First-principles data

isolated Mo⁰–Hg⁰ atom pair, lowest electronic state found, spin-unrestricted by scalar-relativistic LDA (remark: unlike r2SCAN's) => net number of unpaired spins at a separation of 0.9 Å 2, net number of unpaired spins at a separation of 1.3 Å 2, net number of unpaired spins at a separation of 1.8 Å 4
an isolated pair of neutral Si and Pt atoms, lowest electronic state found, spin-unrestricted by scalar-relativistic r²SCAN => net number of unpaired spins at a separation of 0.6 Å 2, net number of unpaired spins at a separation of 0.7 Å 2, net number of unpaired spins at a separation of 0.8 Å 2, net number of unpaired spins at a separation of 0.9 Å 2, net number of unpaired spins at a separation of 1 Å 2, net number of unpaired spins at a separation of 1.1 Å 2